Calculated properties

With r2SCAN+rVV10, we obtain for the H_i defect in Ti5CuBi3 (No. 193) an E_bind (single H interstitial) of 0.17 eV, a lattice volume expansion due to a single hydrogen interstitial of 3.4 Å3 and a ΔM_tot of the cell on adding one H atom of 0.00 μ_B.
With r2SCAN+rVV10, we obtain for the H_i defect in Ti5Bi (No. 11) an E_bind (single H interstitial) of 0.82 eV, a lattice volume expansion due to a single hydrogen interstitial of 1.8 Å3 and a ΔM_tot of the cell on adding one H atom of -5.46 μ_B.
With DFT (r2SCAN), we obtain for the H_i defect in VAl5 (No. 182) an E_bind (single H interstitial) of -0.24 eV, a lattice volume expansion due to a single hydrogen interstitial of 0.1 Å3 and a ΔM_tot of the cell on adding one H atom of 0.32 μ_B.
Calculations on the H_i defect in La4Ge2Bi (No. 122) with r2SCAN+rVV10 yield an E_bind (single H interstitial) of 0.90 eV and a lattice volume expansion due to a single hydrogen interstitial of 5.9 Å3.
With DFT (r2SCAN), we obtain for the H_i defect in Ca4Pd3Cu (No. 25) an E_bind (single H interstitial) of 0.35 eV, a lattice volume expansion due to a single hydrogen interstitial of 5.3 Å3 and a ΔM_tot of the cell on adding one H atom of 0.00 μ_B.
With r2SCAN+rVV10, we obtain for the H_i defect in La3MgBi5 (No. 193) an E_bind (single H interstitial) of -0.39 eV, a lattice volume expansion due to a single hydrogen interstitial of 7.8 Å3 and a ΔM_tot of the cell on adding one H atom of 0.00 μ_B.
With DFT (r2SCAN), we obtain for the H_i defect in Co2AlSi2 (No. 164) an E_bind (single H interstitial) of -0.66 eV, a lattice volume expansion due to a single hydrogen interstitial of 2.3 Å3 and a ΔM_tot of the cell on adding one H atom of 0.00 μ_B.
Calculations on the H_i defect in CaPd (No. 221) with BEEF-vdW yield an E_bind (single H interstitial) of 0.21 eV, a lattice volume expansion due to a single hydrogen interstitial of 0.4 Å3 and a ΔM_tot of the cell on adding one H atom of 0.00 μ_B.
Calculations on the H_i defect in TiTaSi (No. 70) with DFT (r2SCAN) yield an E_bind (single H interstitial) of 0.42 eV, a lattice volume expansion due to a single hydrogen interstitial of 1.8 Å3 and a ΔM_tot of the cell on adding one H atom of 0.00 μ_B.
With DFT (r2SCAN), we obtain for the H_i defect in HfZr2N4 (No. 63) (remark: may include the filling of a band) an E_bind (single H interstitial) of 0.21 eV.
Calculations on the H_i defect in Ti5VC4 (No. 12) with DFT (r2SCAN) yield an E_bind (single H interstitial) of 0.82 eV, a lattice volume expansion due to a single hydrogen interstitial of 0.4 Å3 and a ΔM_tot of the cell on adding one H atom of 2.55 μ_B.
With DFT (r2SCAN), we obtain for the H_i defect in CaSn (No. 63) an E_bind (single H interstitial) of 0.19 eV, a lattice volume expansion due to a single hydrogen interstitial of 0.3 Å3 and a ΔM_tot of the cell on adding one H atom of 0.00 μ_B.